DFT results

## AlTlS₂ (space group C2/c)
MACE-MPA-0 (machine-learned potential) results
remark: doubtful: it relaxed to a cell whose proportions differ from the given one's by over 8%
lowest optical-branch frequency at the BZ center (negative for an imaginary mode): 25.17 1/cm

## AlB₂ (space group P6/mmm)
rVV10 results
lowest optical-branch frequency at the BZ center (negative for an imaginary mode): 272.8 1/cm